First-principles data

| Formula | Symmetry | System | Method | Remark | Result |
|---|---|---|---|---|---|
| amorphous Ga-Zn oxide (Ga:Zn = 1:2) | - | O atom (bonded to 1 Ga and 2 Zn; 3.45 Å from the defect) at interstitial H (charge -1; as H on metal; nearest metals Zn at 1.6 Å, Zn at 1.7 Å, Zn at 2.0 Å, Zn at 2.7 Å and Zn at 3.4 Å) | LAK on r²SCAN geometries | such values missed their lab check; a learned potential made the glass; usually not the lowest form at this charge | quadrupole coupling C_Q of ¹⁷O 4.17 MHz |
| cubic In1 P1 | F-43m, no. 216 | Mn_In substitutional defect at a 90° Shockley partial with P core, Burgers vector 1/6⟨112⟩, line along ⟨110⟩, glide plane (111), core structure: glide set, with the double-period reconstruction, one defect per 16.7 Å of line | dielectric-dependent r²SCAN hybrid on r²SCAN geometries | the same calculation in r2SCAN missed its lab check in Si; includes the potential of a charged line, which depends on the cell | binding energy to the dislocation (positive if they attract, charge -1) 0.56 eV |
| clean GaAs(110) surface | - | O atom (bonded to C, and to Ga of the surface) of intact adsorbed hexafluoroacetylacetone (enol), surface coverage 0.74 nm⁻² | PBEsol ΔSCF on r²SCAN+rVV10 geometries | its lab check passed, but had no case like this | core-level O 1s binding energy (from the vacuum level of the adsorbate-free surface, calibrated to one measured line) 536.22 eV |
| Ni substituted for Cu at the (211) twin boundary of the θ phase CuAl<sub>2</sub> | - | solute coverage 2.71 atoms/nm² | r2SCAN | may include another fault beside the boundary | shortest Ni-Al distance 2.40 Å; shortest Ni-Cu distance 2.43 Å; Bader charge of the Ni solute -3.08 e; expansion normal to the boundary, relative to the clean one -0.06 Å |
| Sc-doped wurtzite Zn<sub>0.67</sub>Mg<sub>0.33</sub>O with Sc on 4.17% of cation sites and charge-compensating vacancies on 2.08% of cation sites | - | zero stress, single Zn<sub>29</sub>Mg<sub>16</sub>Sc<sub>2</sub>O<sub>48</sub> SQS, homogeneous polarization switching via the nonpolar h-BN-like phase | r2SCAN | not checked against measurements | switching barrier 31.9 meV per formula unit; energy of the reversed state relative to the start, with the dopants left in place -0.2 meV per formula unit |
| reaction tmm* → CH2C(CH)CH2* + H* on Al-terminated Ni2Al3(10-11) | - | tmm: trimethylenemethane | rev-vdW-DF2 | - | C-H distance in the transition state (breaking bond) 1.87 Å; magnitude of the transition state's imaginary frequency (rigid slab) 983 cm-1; net Bader charge on the adsorbate in the transition state -2.24 e; zero-point correction to the forward barrier -0.18 eV |
| cubic Al1 As1 | F-43m, no. 216 | under uniaxial strain perpendicular to (111), in-plane lattice parameters fixed | r2SCAN | - | volume change (at 1.2% tensile strain) 1.2 %; volume change (at 3% tensile strain) 3.0 %; volume change (at 6% tensile strain) 6.0 %; volume change (at 9% tensile strain) 9.0 %; volume change (at 12% tensile strain) 12.0 %; volume change (at 15% tensile strain) 15.0 % |
| H-Ge(100) surface (2×1, 1 H on each dimer atom) | - | etch step (*Ge)2(*GeH)Ge(OH) + H2O(g) + H2O(g) → (*Ge)2Ge(OH)2 + *GeH2 + H2O(g) (H2O breaking the Ge-Ge dimer bond, with a second H2O as the proton's relay), periodic slab with a lateral area of 1.28 nm² | RPBE//r²SCAN+rVV10 | not checked against measurements | co-adsorption energy of both molecules before reaction (negative if bound) -0.31 eV; reaction energy (from the separated reactants to the separated products) 0.29 eV; reaction energy (from the separated reactants to the adsorbed products, before desorption) 0.30 eV; desorption energy of the gaseous product -0.01 eV |
| first intermediate, acid hydrolysis (H<sub>3</sub>O⁺, aq.) of the Si-N bond of Si(NHSiH<sub>3</sub>)(OH)<sub>2</sub>-NHSiH<sub>3</sub>, silicon nitride cluster | - | 3 further explicit waters, etchant at 1 mol/L, associative path; at this point: adduct | B3LYP-D4/C-PCM | - | Si-N distance (bond to the leaving group) 1.960 Å |
| lutetium-doped P6₃mc ZnO with 1.39% substitution on the zinc sublattice (5.9×10²⁰ dopant atoms/cm³) | - | non-SOC calculation, ordered array of neutral impurities, host at its undoped r2SCAN lattice constants | TASK on r²SCAN geometries | not checked against measurements | band velocity relative to the undoped band's (corrected for the array's band folding, at the Fermi surface) 1; spectral weight kept by the unfolded band (at the Fermi surface) 99 %; share of the band on Lu (at the Fermi surface) 0.7 %; share of the band on the replaced atom before doping (at the Fermi surface) 0.7 % |
| hexagonal Al1 N1 Ti2 | P6<sub>3</sub>/mmc, no. 194 | Fe-for-N substitution | optB86b-vdW on r²SCAN geometries | not checked against measurements | solution energy (against bulk Fe and N2) 7.33 eV |
| gaseous Nb(O)HEt2⁻ | - | doublet, rearranged, anion of: diethylhydridooxoniobium | ωB97X-D3(BJ) | - | zero-point energy 3.665 eV |